At the r2SCAN+rVV10 level, LaAlTe3 (C2/m, monoclinic) shows a phonon cut-off frequency ν_max of 381 1/cm, a highest long-wavelength LO phonon frequency ω_LO of 380 1/cm, a ⟨ω_ph⟩ of 132 1/cm, a first-moment Debye temperature of 253 K, a maximum phonon gap of 61 1/cm and a zero-point energy of 24.5 meV atom⁻¹.
At the r2SCAN level, BaMnGe (P4/nmm) (remark: may be too low, without LO-TO splitting) shows a phonon cut-off frequency ν_max of 201 1/cm.